rhombohedral Hf3NiS6 in R-3 by r2SCAN => magnetic moment 0.0 μB per atom
orthorhombic In4Se2Te in Pnnm by r2SCAN+rVV10 => magnetic moment 0.0 μB per atom
Te5S in C2 by r2SCAN+rVV10 => magnetic moment 0.0 μB per atom
orthorhombic AgIr3O8 in Cmmm by r2SCAN => magnetic moment 0.0 μB per atom
rhombohedral AgAsO3 in R-3 by HSE06+D3 => magnetic moment 0.0 μB per atom
rhombohedral CdI2Sb2 in R-3m by vdW-DF-cx => magnetic moment 0.0 μB per atom
SrCaSbI in R3m by rev-vdW-DF2 => magnetic moment 0.0 μB per atom
tetragonal Ge2O6Pt in P42/mnm by r2SCAN => magnetic moment 0.0 μB per atom
Hg3VO4 in P-3 by r2SCAN+U => magnetic moment 0.0 μB per atom
triclinic B3F4N3Sn2 in P1 by HSE06 => magnetic moment 0.0 μB per atom
orthorhombic ordered In0.25Ga0.75S in Cmce by r2SCAN+rVV10 => magnetic moment 0.0 μB per atom
rhombohedral As5Sc7Te2 in R-3m by PBEsol => magnetic moment 0.0 μB per atom
monoclinic Ag2GeTe4Zn in Pc by r2SCAN+rVV10 => magnetic moment 0.0 μB per atom
hexagonal BPt2 in P63/mmc by PBEsol => magnetic moment 0.0 μB per atom
monoclinic silicon dioxide in Cc by r2SCAN => magnetic moment 0.0 μB per atom
trigonal BeCuSi3 in P3m1 by r2SCAN => magnetic moment 0.0 μB per atom
orthorhombic BaCa4KNb8O24Sr2 in Pmmm by r2SCAN => magnetic moment 0.0 μB per atom
niobium iron antimonide half-Heusler by HSEsol => magnetic moment 0.0 μB per atom
orthorhombic Hg2I2Te in P212121 by r2SCAN+rVV10 => magnetic moment 0.0 μB per atom
tetragonal As2Ba2CaF4Mg2 in I4/mmm by r2SCAN => magnetic moment 0.0 μB per atom
monoclinic BeNd2O4 in P21/c by r2SCAN (remark: 4f moments left out) => magnetic moment 0.0 μB per atom
rhombohedral CN2OY4 in R-3m by PBEsol => magnetic moment 0.0 μB per atom
orthorhombic In3Te3Tl in Pnnm by r2SCAN+rVV10 => magnetic moment 0.0 μB per atom
ScRh3O6 in R3 by r2SCAN => magnetic moment 0.0 μB per atom